Computed values

formula & case & functional & remark & result \\
\hline
zinc-blende gallium monoarsenide & Ru_{Ga} defect, total spin moment of 1 μB in the 0 charge state and 2 μB in the -1 charge state & HSE06 + one-dimensional multiphonon theory & the spin is unsure; from an extrapolated curve; depends on where the coupling is taken; such values missed their lab check badly, and real capture can be far faster & σ_n(T = 300 K) for direct multiphonon capture of an electron at a defect of charge 0 3.8e-19 cm²; σ_n(T = 150 K) for direct multiphonon capture of an electron at a defect of charge 0 3.3e-19 cm²; σ_n(T = 450 K) for direct multiphonon capture of an electron at a defect of charge 0 3.5e-19 cm²; electron trapping coefficient at room temperature via direct multiphonon emission, trap charge state 0 prior to capture 1.8e-11 cm³/s; E_σ for electron capture near 300 K, initial charge state q = 0 0.00 eV \\
acetic acid adsorbed on chlorinated monoclinic HfO2(-111), with 2.3 terminal Cl and 6.9 bridging Cl per nm² & molecularly adsorbed at 0.76 per nm² & r²SCAN+rVV10 & not checked against measurements & adsorption energy (negative if bound) -0.68 eV \\